| formula | space group | method | density of electronic states g(E) within roughly 0.2 eV on either side of the Fermi level [states/eV per atom] | spin polarisation near the Fermi level [%] | largest on-site spin moment [μB] | lab value |
|---|---|---|---|---|---|---|
| UPTe | I4/mmm | PBEsol | 2.005 | 72.38 | 1.322 | ordered moment 1.4 μB (UGeTe type, for U) |